VBa2S3F2 in #62 / DFT (r2SCAN) / formation energy -2.62 eV/atom
Fe2SiP in #26 / DFT (r2SCAN) / formation energy -0.31 eV/atom
Ba-Mg-Ir-Al compound BaMgIrAl2 in #123 / DFT (r2SCAN) / formation energy -0.54 eV/atom
Sr3Ag4Si4 (strontium silver silicide) in #71 / DFT (r2SCAN) / formation energy -0.34 eV/atom
Cu2PdSi (copper palladium silicide) in #63 / DFT (r2SCAN) / formation energy -0.23 eV/atom
CH4EuNaO7P2 in #14 / r2SCAN+rVV10 / formation energy -1.93 eV/atom
PaAc3P2N8 in #164 / DFT (r2SCAN) / formation energy -1.48 eV/atom
TlScI4 in C2/m / r2SCAN+rVV10 / formation energy -1.16 eV/atom